Calculated properties

formula  symmetry  method  AFQMC cohesive energy [eV per atom]  fraction of the cohesive energy due to electron correlation [%]  expt.
ZnMgSe2  I-42d, tetragonal  AFQMC on cohesion (with the RPA's size correction)  3.216  33  -
SiSe  Cmc21, orthorhombic  AFQMC on cohesion (with the RPA's size correction)  4.05  43  -
Al7YN8  Cm, monoclinic  AFQMC on cohesion (with the RPA's size correction)  5.794  36  -
Li3K3P2  R-3m, rhombohedral  AFQMC on cohesion (with the RPA's size correction)  2.35  45.7  -
yavapaiite-type BaTiP2O8  -  AFQMC on cohesion (with the RPA's size correction)  5.89  37  -
fluorite CaF2  -  AFQMC on cohesion (with the RPA's size correction)  5.45  23  cohesive energy = 1549 kJ/mol (atomization energy of the solid, per formula unit)
Bi2Sr2Se5  P-3m1, trigonal  AFQMC on cohesion (with the RPA's size correction)  3.634  49  -
InKRb2F6  Fm-3m, cubic  AFQMC on cohesion (with the RPA's size correction)  3.99  30  -
ZnCdTeS  R3m, rhombohedral  AFQMC on cohesion (with the RPA's size correction)  2.68  42  -
Y2O2Te  I4/mmm  AFQMC on cohesion (with the RPA's size correction)  6.603  29  -
Sr3SiS4  Pmmm, orthorhombic  AFQMC on cohesion (with the RPA's size correction)  4.47  35  -
Ca2BaSb2  P-3m1, trigonal  AFQMC on cohesion (with the RPA's size correction)  3.44  37  -
LiK2Sb  Cmcm, orthorhombic  AFQMC on cohesion (with the RPA's size correction)  2.14  47  -
cubic SnBaO3  Pm-3m, cubic  AFQMC on cohesion (with the RPA's size correction)  5.22  41  -
AgPtO2  P2/m  AFQMC on cohesion (with the RPA's size correction)  3.99  64  -
BeLiN  P21/c, monoclinic  AFQMC on cohesion (with the RPA's size correction)  4.327  33  -
Al2SiTe  P-4m2, tetragonal  AFQMC on cohesion (with the RPA's size correction)  3.78  38.9  -
B4C  Cm, monoclinic  AFQMC on cohesion (with the RPA's size correction)  6.43  26  B4C (R-3m): cohesive energy = 6.26 eV per atom
BaMg2(PO4)2  P-3  AFQMC on cohesion (with the RPA's size correction)  5.59  33  -
Mg2NbN3  C2/m  AFQMC on cohesion (with the RPA's size correction)  5.33  48  -
ZnGa2SiAs4  I-42m  AFQMC on cohesion (with the RPA's size correction)  3.325  50  -
BaSi6N8  Imm2  AFQMC on cohesion (with the RPA's size correction)  5.936  37  -
SnIn2ZnO6  R3, rhombohedral  AFQMC on cohesion (with the RPA's size correction)  4.468  45  -
MgCaSi  Pnma, orthorhombic  AFQMC on cohesion (with the RPA's size correction)  3.16  41  -